TiB2 in P6/mmm, Ge interstitial migration by optB86b-vdW on r²SCAN geometries (remark: not checked against measurements; may not be converged with the cell's size) -> formation energy of the highest transition state for Ge migration, referenced to bulk Ge 13.01 eV